Calculated properties

Compound & System & Method & Remark & Result \\
\hline
ferroelectric Pca2_1 Hf0.5Zr0.5O2(001) film sandwiched between Mo(110) electrodes under short-circuit conditions & 8 cation planes thick, ordered alloy, bcc Mo strained to fit the film, single domain, polarization counted from cubic fluorite, with In in place of all the outermost cations and 1/2 O removed for each outermost cation at its top interface, polarized away from the top interface & r²SCAN+rVV10 & the same calculation in HSE06 missed its lab check; an interface reacted & electron barrier (interface that the polarization points away from) 3.32 eV; electron barrier (interface that the polarization points toward) 1.41 eV; hole barrier (interface that the polarization points away from) 1.16 eV; hole barrier (interface that the polarization points toward) 3.08 eV \\
the reaction Ni(CH2CHCH2)2* → Ni(CH2CHCH2)* + CH2CHCH2* on Al/Ni-terminated NiAl(110) precovered with 22.4 Ni per nm² & 0.94 nm² cell & r²SCAN+rVV10//rev-vdW-DF2 & the same calculation in rev-vdW-DF2 missed its lab check on clean surfaces' barriers; the barrier may be too high, as the path starts above the reactants' lowest state; the saddle has no imaginary mode on a rigid slab; the surface itself rearranges; may include the slab's own magnetism; the layer rearranges into a higher form than its reference, and a lower one may exist; the saddle is mainly another motion than the bond's breaking; it binds differently on the clean surface & energy of the transition state less that on the clean surface, both relative to the gas -2.29 eV \\
O vacancy in the near-interface region of SiO2 on polar-face 4H-SiC & 3.5 Å into the amorphous SiO2 from interface 1, the Si face, (0001), of 4H-SiC against SiO2, total charge 0, reaction: Si-Si + NH3 → Si-NH2 + H-Si & HSE06 + transition-state theory with a kT/h prefactor & one path at one site in one model; the bonds that change differ from those named; more than one step, with one saddle converged; not checked against measurements & log10 of the zero-point-corrected forward rate per second (at 125 °C) -34.8; log10 of the zero-point-corrected forward rate per second (at 400 °C) -15.1; log10 of the zero-point-corrected reverse rate per second (at 125 °C) -40.8; log10 of the zero-point-corrected reverse rate per second (at 400 °C) -18.6 \\
amorphous In-Ga-Zn oxide (In:Ga:Zn = 2:1:3) & O atom (bonded to 4 In and 1 Zn at 2.10 to 2.53 Å), defect-free, quenched sample 7 & r2SCAN & such values missed their lab check; a learned potential made the glass & quadrupole coupling C_Q of ¹⁷O -0.80 MHz; field-gradient asymmetry η 0.44 \\
bare W(110) & surface W atom (bonded to 10 W, and to 2 C and O of the adsorbate; 0.1 Å above the adsorbate-free surface's top heavy atom) beside the adsorbed product of the step CCTBA → CO* + C11H10Co2O5* (CCTBA dissociates at its Co-C bond), coverage 0.88 per nm² & r²SCAN on r²SCAN+rVV10 geometries & the product may have lower forms & Bader charge of W (ground state) 0.57 e; Bader charge of W (with the core hole, counting its charge) 0.01 e \\
amorphous InGaZnO4 slab, bare before 6.0 HCl per nm² were added & recoil ejection of H2O from the surface, kick along the outward normal to the group H2O as a whole, which has 1 O-Ga bond to the surface and whose O lies 1.87 Å below the highest atom, 1.16 nm² cell at 0 K, one trajectory after a recoil of 2.936 eV & r²SCAN molecular dynamics & may be off, as the trajectory didn't conserve energy well; a learned potential made the glass & greatest force pulling the H2O back 1.99 eV/Å; rise of the H2O at the greatest force 0.62 Å; angle of its flight from the normal (as the H2O comes clear) 14 degrees; kinetic energy of its lateral motion (as the H2O comes clear) 0.02 eV; kinetic energy of its rotation and vibration (as the H2O comes clear) 0.14 eV; kinetic energy of the slab (as the H2O comes clear) 0.24 eV \\
Li/Hf co-substituted AlN in the layered hexagonal phase, kept flat, with cation-site fractions of 8.33% and 16.7%, respectively & stress-free, one quasi-random Al36Hf8Li4N48 cell & HSE06 on r²SCAN+rVV10 geometries & not checked against measurements & highest filled level relative to the wurtzite phase's (aligned at the anions) 0.25 eV; lowest empty level relative to the wurtzite phase's (aligned at the anions) 0.18 eV \\
Co at the Mo/TiN coincidence phase boundary, (110) plane of Mo against the N-terminated (111) plane of TiN & one solute atom per 0.98 nm², matched at 14:13 surface cells, rotated by 0.8°, TiN strained by 0.2% and -2.7% & r2SCAN & not checked against measurements; an idealized interface, with no sites tried inside the TiN & segregation energy from a substitutional site in bulk Mo (negative if bound) (most stable site) -0.29 eV \\